DFT (r2SCAN) gives Al3 Ga1 Y3 (space group Imm2) a saturation magnetisation μ_0M_s of 0.066 T and a spin polarization at the Fermi level of 19 %.